DFT (r2SCAN) run on P4ON6 (space group #7) finished: formation energy = -0.65 eV/atom
DFT (r2SCAN) run on MgHfNi4 (space group #216) finished: volume per atom = 13.0 Å³ per atom
DFT (r2SCAN) run on K3TlPd3O8 (space group #12) finished: average Bader volume of K = 18.7 Å3, average Bader volume of Tl = 17.2 Å3, average Bader volume of Pd = 13.3 Å3, average Bader volume of O = 13.3 Å3
DFT (r2SCAN) run on Fe2NiRuP2 (space group #26), Ru-99 Mossbauer data finished: chemical isomer shift of Ru relative to ruthenium metal = -0.65 mm/s, e²qQ for Ru = 0.18 mm/s, Vzz at the Ru nucleus = 2.32 ×10²¹ V/m², electric field gradient asymmetry η at the ruthenium nucleus = 0.73
DFT (r2SCAN) run on RhAu2Zn2 (space group Cmmm) finished: Rh–Zn nearest-neighbor distance = 2.58 Å, Au–Zn nearest-neighbor distance = 2.68 Å
DFT (r2SCAN) run on MnAsTe (space group #14) finished: Mn–As nearest-neighbor distance = 2.59 Å, As–Te nearest-neighbor distance = 2.61 Å
r2SCAN+rVV10 run on Na2BaSnS4 (space group #121) finished: mean Bader charge on sodium atoms = 0.84 e, mean Bader charge on barium atoms = 1.53 e, mean Bader charge on tin atoms = 1.60 e, mean Bader charge on sulfur atoms = -1.20 e
DFT (r2SCAN) run on BaSbAsO6 (space group #149) finished: volume per atom = 14.7 Å³ per atom